According to r²SCAN+rVV10, the reaction O-WCl4* + H2S → O-WCl3(SH)* + HCl (co-reactant's ligand exchange; following O-H* + WCl5 → O-WCl4* + HCl; the grafted W is bonded to one O and one OH of the surface) on α-cristobalite SiO₂(101) terminated by 4.9 non-geminal single silanol groups per nm² (1.63 nm² supercell) (remark: the saddle may be that of another motion) has a d(W–S) at the TS (bond formed) of 2.37 Å, a d(H–O) at the TS (bond formed) of 0.98 Å, a d(H–Cl) at the TS (bond formed) of 1.31 Å, a transition-state interatomic distance of the S–H bond broken in the reaction of 2.25 Å, a transition-state interatomic distance of the O–H bond broken in the reaction of 2.41 Å and a transition-state interatomic distance of the W–Cl bond broken in the reaction of 2.69 Å.